Computed values

transition-state theory on r²SCAN+rVV10 predicts that the reaction B (adatom) + Si (top layer) → B (top layer) + Si (adatom) (an adatom's exchange into the top layer) on clean (2×1)-reconstructed Si0.75Ge0.25(001) under −1.0% epitaxial strain, matched to Si (2.36 nm² simulation cell) (remark: not checked against measurements; one random arrangement of the alloy) has a log₁₀ of the first-order rate constant for barrier crossing at 400 °C, in s⁻¹ of 5.5, a log₁₀ of the first-order rate constant for barrier crossing at 600 °C, in s⁻¹ of 7.2, a log₁₀ of the first-order rate constant for barrier crossing at 800 °C, in s⁻¹ of 8.4 and a log₁₀ of the first-order rate constant for barrier crossing at 1000 °C, in s⁻¹ of 9.1.

ωB97M-V/SMD//B3LYP-D4 gives H3PO4-induced Si–N bond rupture in SiH(NH2)2–NHSiH3 (a model compound for polysilazane or hydrogen-rich nitride) in aqueous media (associative attack at 1 molar etchant, with 3 more water molecules included explicitly) (remark: this method missed its lab check) an electronic energy of adduct INT3 minus the sum of the electronic energies of the isolated reactants of -135.6 kJ mol⁻¹, an electronic energy change from the separated reactants to the fourth transition state (transfer of hydrogen) of -127.5 kJ mol⁻¹, an E(adduct INT4) − E(separated reactants) of -178.8 kJ mol⁻¹, an electronic energy of the 5th TS (Si-N bond breaks) minus the sum of the electronic energies of the isolated reactants of -154.9 kJ mol⁻¹ and a relative electronic energy of the product complex (separated reactants set to zero) of -177.7 kJ mol⁻¹.

HSE06 hybrid DFT gives the V_O-V_O complex in α-quartz germania (P3121) (lowest-energy configuration for each charge state) (remark: its two charges lie on unlike sites or axes; not checked against measurements) a transition level ε(0/-) measured from the VBM of 5.18 eV, a rate of change with pressure of ET − EV for the (0/-1) level of 81 meV/GPa and a linear pressure coefficient of E_CBM − ε(0/-1) of -25 meV/GPa.

RPBE ΔSCF on r²SCAN+rVV10 geometries gives a surface W atom (bonded to 10 W, and to Cl and Al of the adsorbate; 0.1 Å above the adsorbate-free surface's top heavy atom) beside reacted AlMe2Cl (split into C2H6Al (on W) and Cl (on W)) on clean W(110) surface (θ = 0.88 nm⁻²) (remark: its lab check passed, but had no case like this; other products may be lower) a W 4f7/2 binding energy (referenced to the Fermi level, calibrated to one measured line) of 31.26 eV and a W 4f7/2 relative binding energy (substrate line set to zero) of -0.13 eV.

CCSD(T)//PBE0-D3(BJ) gives the gas-phase reaction Te(iPr)Cl → TeCl + iPr (remark: spin-orbit coupling is treated only roughly) a BDE at 298 K of 214.9 kJ mol⁻¹.

r²SCAN + T-matrix and Boltzmann transport gives the Gd_Si defect in 3C-silicon carbide (F-43m) (-1 charge state, 1 × 10²⁰ defects per cm³, excluding phonon scattering by free carriers) (remark: this method missed its lab check on dopants that give free carriers) an average defect scattering rate of 2 THz phonons from mass contrast alone of 2.0 ns⁻¹, an average defect scattering rate of 3 THz phonons from mass contrast alone of 20 ns⁻¹, an average defect scattering rate of 4 THz phonons from mass contrast alone of 260 ns⁻¹, an average defect scattering rate of 6 THz phonons from mass contrast alone of 180 ns⁻¹, an average defect scattering rate of 8 THz phonons from mass contrast alone of 70 ns⁻¹ and an average defect scattering rate of 12 THz phonons from mass contrast alone of 61 ns⁻¹.

ωB97M-V//ωB97X-D3(BJ) predicts that the gas-phase reaction SOI2⁻ → SI2⁻ + O (remark: not checked against measurements) has a dissociation energy D_0 of 4.41 eV.

optB88-vdW//rev-vdW-DF2 predicts that BOC(CF3)(CHC(CF3)(O)) adsorbed on Rh(111) (remark: the same calculation in rev-vdW-DF2 missed its lab check) has a formation energy referenced to gas-phase BH3, H2O, CH4, HF and H2 of 5.91 eV.

rev-vdW-DF2 predicts that solid Pd(C9H5F5NO)2 (C9H5F5NO has SMILES [O-]C(=Cc1ccccn1)C(F)(F)C(F)(F)F) (molecular solid crystallizing in P21/c, primitive cell containing 2 formula units) has an average length of the Pd–O bonds of 2.000 Å, an average length of the Pd–N bonds of 2.047 Å, a shortest intermolecular d(C···H) of 2.67 Å, a shortest intermolecular d(F···H) of 2.38 Å, a shortest intermolecular C···C distance of 3.30 Å and a shortest intermolecular d(Pd···C) of 3.26 Å.

r2SCAN meta-GGA predicts that near-interface V_O, a-Al2O3 on bixbyite In2O3(001) (7.2 Å into the bixbyite In2O3 from interface 2, total charge 0, reaction: the O vacancy + H2 → 2 H on its cations) (remark: one path at one site in one model; an end point may not be fully relaxed; only H's modes are counted; not checked against measurements) has a ΔE_ZPE‡ (forward, H) of -0.157 eV, a zero-point energy contribution to the forward reaction barrier for deuterium of -0.111 eV, a ΔZPE of the reverse barrier with hydrogen of -0.089 eV, a zero-point energy correction to the reverse barrier for deuterium of -0.063 eV, a ZPE(final state) − ZPE(initial state), H isotope of -0.067 eV and a zero-point energy correction to the reaction energy, with deuterium of -0.048 eV.

r²SCAN + Boltzmann transport with electron-phonon scattering predicts that Ga2RuLi (Fm-3m) (remark: this method missed its lab check) has a resistivity due to electron-phonon scattering at 295 K of 23.2 uOhm cm and a phonon-limited electron mean free path at 295 K, calculated as ρλ divided by the phonon-limited resistivity of 3.78 nm.

r²SCAN+rVV10 predicts that monoclinic P21/c HfO2 doped with 6.25% Ti on the cation sites (epitaxially strained to the (111) plane of the polar phase at +2% biaxial strain, in its own lowest-energy orientation, single Hf30Ti2O64 SQS) has a theoretical density of 10.227 g cm⁻³ and an effective polar phonon frequency of 333 cm-1.